Computed values

- MnSe4Zr [C2/m, monoclinic]: HSE06 calculated E_gap 0.00 eV
- AlBrCl4Sn [C2/m, monoclinic]: HSE06 calculated E_gap 4.23 eV
- CuK4O2RbSe [P4/mmm, tetragonal]: HSE06 calculated E_gap 2.61 eV
- Be4P3Rb [P4/mmm, tetragonal]: HSE06 calculated E_gap 1.37 eV
- F2Nd2OSe [P6_3/m, hexagonal]: HSE06 (remark: 4f levels left out) calculated E_gap 3.67 eV
- GaMn2Sc6 [Immm, orthorhombic]: r2SCAN calculated E_gap 0.00 eV
- Ba2Cu4Se6U [P2_1/c, monoclinic]: HSE06 calculated E_gap 1.94 eV
- Br5Cs3I2Sn2 [I4/mmm, tetragonal]: HSE06 calculated E_gap 1.33 eV
- AlBLi2O4 [P2_1/c, monoclinic]: HSE06 calculated E_gap 6.85 eV
- CsBe2SbBr8 [R-3]: HSE06 calculated E_gap 3.51 eV
- BaBr8CdSr2 [P2/m, monoclinic]: r2SCAN+rVV10 calculated E_gap 3.71 eV
- Br2ClN3Sr6 [P-3m1, trigonal]: HSE06 calculated E_gap 2.93 eV
- InRb5S4 [P2_1/m, monoclinic]: r2SCAN+rVV10 calculated E_gap 2.50 eV
- BaBiBr [P2_1/m, monoclinic]: HSE06 calculated E_gap 0.00 eV
- Pt9ScTa2 [P4/mmm, tetragonal]: r2SCAN calculated E_gap 0.00 eV
- AgCrO7P2 [P2_1/c, monoclinic]: HSE06 calculated E_gap 4.71 eV
- As2Ga2K2O [C2/m, monoclinic]: HSE06 calculated E_gap 1.70 eV
- Ba4LaO12Zr3 [Im-3m, cubic]: HSE06 calculated E_gap 0.00 eV
- Ag2CuMg4 [R-3m, rhombohedral]: r2SCAN calculated E_gap 0.00 eV
- In4NiY [Cmcm, orthorhombic]: r2SCAN calculated E_gap 0.00 eV
- CrMg2S8Ti3 [R-3m, rhombohedral]: r2SCAN calculated E_gap 0.00 eV
- B2GaMg2Ru5 [Pmc2_1, orthorhombic]: r2SCAN calculated E_gap 0.00 eV
- NiTaO(PO4)2 [Pnma]: HSE06 calculated E_gap 1.35 eV
- EuFrMnSe3 [Cmcm, orthorhombic]: r2SCAN+rVV10 calculated E_gap 0.00 eV
- Pd5Pt7 [C2/m]: HSE06 calculated E_gap 0.00 eV
- Co3SiH [Pm-3m]: HSE06 calculated E_gap 0.00 eV
- C6H15N3O9 [P2_1, monoclinic]: HSE06 calculated E_gap 5.31 eV
- K3LiZn2F8 [P-3m1]: HSE06 calculated E_gap 7.16 eV
- GaIn2Sr5 [Pbam, orthorhombic]: r2SCAN calculated E_gap 0.00 eV
- GaRhMoO6 [P42nm]: HSE06 calculated E_gap 1.51 eV
- Ru3Sc2Zn [R-3m, rhombohedral]: r2SCAN calculated E_gap 0.00 eV
- F5HfLi [C2/c, monoclinic]: HSE06 calculated E_gap 9.29 eV